Formula, Space group, Case, Functional, Remark, Result, experiment
Sb2Se2Te, -, "sheet, +1.5% biaxial strain in its plane", LAK, doubtful, ionization potential 5.84 eV, -
SrCaCd₄P₄, "C2/m, #12", -, r²SCAN, -, formation enthalpy -0.73 eV/atom, -
B1 aluminum nitride, -, -, r²SCAN, -, calculated energy band gap 5.52 eV, "AlN (wurtzite, P63mc): band gap = 6.2 eV (298 K)"
SnSi₄C₅, "I4̄m2, #119", -, GGA-PBEsol, -, bulk modulus 202 GPa, -